First-principles data

* GeI₂ (No. 176): r²SCAN+rVV10 G 2 GPa, modulus of elasticity in tension 7 GPa
* bismuth niobium sulfide BiNb₂S₄ (No. 26): r²SCAN+rVV10 E_f -1.05 eV atom⁻¹
* NiZr(BO₃)₂ (No. 148): r²SCAN+U computed bandgap 3.99 eV
* SrPb2Bi (P4/mmm), (111) surface: r²SCAN+rVV10 surface energy 0.53 J/m2
* Mg4Ti15ReN20 (P2/m): DFT (r2SCAN) volume 9.5 A^3/atom
* Hf₉N₈Te₈ (No. 25): DFT (r2SCAN) E_f -1.37 eV atom⁻¹
* Na4TiTeSe3 (Pnma), (001) surface: r²SCAN+rVV10 surface energy 0.35 J/m2
* rubidium strontium gold telluride RbSrAuTe (No. 123): DFT (r2SCAN) ρ 5.26 g/cm^3, energy above the convex hull of competing phases 191 meV/atom, E_coh per atom 3.13 eV atom⁻¹
* In14N9 (I-4m2): r²SCAN+rVV10 total magnetic moment per atom 0.00 μB/atom
* CsTh2AsP2 (P-3m1): r²SCAN+rVV10 E_f -1.34 eV atom⁻¹
* Sc2CoRu (Fm-3m): DFT (r2SCAN) ρ 6.49 g/cm^3, energy above the convex hull of competing phases 24 meV/atom, E_coh per atom 5.20 eV atom⁻¹, electronic density of states at the Fermi level N(E_F) 0.70 per eV per atom
* HgCd5Te2Se4 (C2): r²SCAN+rVV10 computed minimum direct band gap 0.66 eV
* LiCaPO₄ (No. 82): r²SCAN+U, scaled to measurement r²SCAN+U emission energy E_em of Mn²⁺ 2.14 eV
* potassium calcium tin chloride K₂CaSnCl₆ (No. 14): r²SCAN+rVV10 incompressibility 25 GPa
* LiFeO2 (P63mc): hybrid DFT (HSE06) total magnetic moment per atom 0.00 μB/atom
* CdZnGe₂O₆ (No. 148): DFT (r2SCAN) E_f -1.69 eV atom⁻¹
* barium lanthanum gallium oxide BaLaGa₃O₇ (No. 35): DFT (r2SCAN) ρ 5.49 g/cm^3, energy above the convex hull of competing phases -7 meV/atom, E_coh per atom 5.54 eV atom⁻¹
* hafnium titanium oxide HfTi₂O₆ (No. 141): hybrid DFT (HSE06) computed minimum direct band gap 3.82 eV
* scandium indium sulfide Sc₇In₃S₁₂ (No. 2): DFT (PBEsol) total magnetic moment per atom 0.00 μB/atom
* magnesium rhodium silicide MgRh₂Si (No. 225): r²SCAN+rVV10 G 96 GPa, modulus of elasticity in tension 248 GPa
* molybdenum zinc gallium nitride Mo₆Zn₃GaN₂ (No. 155): DFT (r2SCAN) volume 13.0 A^3/atom
* NaBa₂La₄Ni₂Zn₁₆Si₂ (No. 139): r²SCAN+rVV10 volume 21.2 A^3/atom
* CuP15 (P21/c): HSEsol computed minimum direct band gap 1.85 eV, ρ 2.54 g/cm^3, energy above the convex hull of competing phases 14 meV/atom
* TiPd₄Zn₃ intermetallic (No. 4): DFT (r2SCAN) total magnetic moment per atom 0.00 μB/atom